## gas-phase dissociation Hmmp⁺ → mmp⁺ (rearranged) + H, parent molecule: 1-methoxy-2-methyl-2-propanol, mmp: 1-methoxy-2-methyl-2-propoxyl radical
ωB97M-V//ωB97X-D3(BJ) results
remark: not checked against measurements
E_diss at 0 K: 1.22 eV

## the gas-phase dissociation W(CO)4(PH3)⁺ → W(CO)3(PH3) + CO⁺
ωB97M-V//ωB97X-D3(BJ) results
remark: not checked against measurements; far from the other functionals
E_diss at 0 K: 8.71 eV

## gas-phase dissociation GeF4(thf)⁺ (in loosely held pieces) → GeF3(thf)⁺ + F, thf: tetrahydrofuran
ωB97M-V//ωB97X-D3(BJ) results
remark: not checked against measurements
E_diss at 0 K: 2.25 eV

## TaF⁺ formation from gaseous TaF₂⁺ by neutral loss of F
ωB97M-V//ωB97X-D3(BJ) results
remark: not checked against measurements
E_diss at 0 K: 6.13 eV

## splitting of Ge(OH)₂⁺ in vacuum into neutral Ge(OH) and the OH cation
ωB97M-V//ωB97X-D3(BJ) results
remark: not checked against measurements
E_diss at 0 K: 7.78 eV

## gas-phase unimolecular decomposition of the Ir(CO)₃(NO) cation to the Ir(CO)₃ cation and neutral NO
ωB97M-V//ωB97X-D3(BJ) results
remark: not checked against measurements; far from the other functionals
E_diss at 0 K: 1.47 eV

## the gas-phase dissociation HfCl3(OAc)⁺ → HfCl2(OAc)⁺ + Cl
ωB97M-V//ωB97X-D3(BJ) results
remark: not checked against measurements
E_diss at 0 K: 1.18 eV

## reaction BaF⁻(g) → Ba(g) + F⁻(g)
ωB97M-V//ωB97X-D3(BJ) results
remark: not checked against measurements
E_diss at 0 K: 3.32 eV

## MoBr₂(CO)⁻(g) → MoBr(CO)⁻(g) + Br(g)
ωB97M-V//ωB97X-D3(BJ) results
remark: not checked against measurements
E_diss at 0 K: 4.04 eV

## gas-phase dissociation AlH2(nPr)⁺ → AlH2⁺ + nPr
ωB97M-V//ωB97X-D3(BJ) results
remark: not checked against measurements
E_diss at 0 K: 1.60 eV

## gas-phase dissociation PCl2(NEtMe)⁺ → PCl(NEtMe)⁺ + Cl
ωB97M-V//ωB97X-D3(BJ) results
remark: not checked against measurements; the ion is at best metastable
E_diss at 0 K: 1.48 eV

## gas-phase dissociation Nb(OEt)2⁻ → Nb(OEt)⁻ + OEt
ωB97M-V//ωB97X-D3(BJ) results
remark: not checked against measurements; a structure keeps a stray imaginary mode
E_diss at 0 K: 4.96 eV